First-principles data

When a neutral Nb vacancy in NbMoS2Se2 in P-6m2 (24-atom cell, from the pure elements) is calculated with PBE+D3(BJ), the defect formation energy is 5.92 eV.

When a (010) slab of orthorhombic hafnium platinum silicide (HfPtSi$_2$) in Pmc2$_1$, No. 26 (20.4 Å film) is calculated with DFT (PBE), the work function is 3.46 eV.

When Ta incorporated on the Lu sublattice (TaLu) in cubic LuFe$_2$ intermetallic in Fd$\bar{3}$m, No. 227 (25% Ta) is calculated with LAK (remark: doubtful: the cell isn't fully relaxed), the density of states within about 0.4 eV of the Fermi level is 0.509 states/eV per atom, the spin polarisation near the Fermi level is -22.97 %, the net spin moment of the cell is 14.24 μB and the largest spin moment on one atom is 2.680 μB.

When Ga incorporated on the In sublattice (GaIn) in rhombohedral scandium indium oxide (ScInO$_3$) in R3c, No. 161 (1 in 8) is calculated with DFT (PBEsol), the lattice constant a is 5.380 Å, the lattice constant c is 14.38 Å, the mean distance from the doped site to its 6 nearest neighbours is 2.061 Å and the change in volume per atom is -1.478 %.

We ran vdW-DF on the (100) surface of Al5N3As2 in I-4m2 (3.5 Å film) (remark: doubtful: it includes the strain energy of another functional's geometry) and found that its surface energy is 0.74 J/m².

When HfTiGe2 in Amm2 is calculated with DFT-LDA, the density of states within about 0.2 eV of the Fermi level is 0.440 states/eV per atom and the mean Fermi velocity is 3.895 10⁵ m/s.

We ran DFT-LDA on S substituting for F (site 2 of 3) in Li6F5Cl in P2/m (1 in 10) (remark: doubtful) and found that its net spin moment of the cell is 0.000 μB and its largest spin moment on one atom is 0.000 μB.

We ran DFT (PBE) on a neutral Cu vacancy defect (VCu) in trigonal copper aluminum gallium oxide (Cu$_2$AlGaO$_4$) in P$\bar{3}$m1, No. 164 (32-atom cell) and found that its mean outward shift of the defect site's first shell of neighbours is 0.053 Å and its largest shift of a host atom is 0.059 Å.

When a (100) slab of monoclinic TeSe$_5$ in C2, No. 5 (10.5 Å film) is calculated with DFT (PBEsol), the surface energy is 0.36 J/m².

When cubic indium tungsten oxide (InWO$_3$) in Pm$\bar{3}$m, No. 221 is calculated with DFT (PBEsol), the shear modulus (Hill average) is 96.29 GPa, the Young's modulus (Hill average) is 252.0 GPa, the highest zone-centre vibration of the computed cell is 760.8 cm⁻¹, the Poisson's ratio (Hill average) is 0.308, the longitudinal speed of sound in a polycrystal is 6.128 km/s and the transverse speed of sound in a polycrystal is 3.225 km/s.

We ran DFT-LDA on titanium(III) nitride (remark: doubtful: it includes the strain energy of another functional's geometry) and found that its energy of formation is -2.19 eV per atom. When TiN (Fm-3m) is measured, the formation enthalpy is -338.1 kJ/mol (cubic, 298 K).

We ran PET-OMat-S (machine-learned potential) on a neutral C vacancy defect (VC) (next to 3 Hf and 3 Ta) in rhombohedral tantalum niobium hafnium carbide (TaNb$_2$HfC$_3$) in R3m, No. 160 (28-atom cell, from the pure elements) and found that its defect formation energy is 1.84 eV.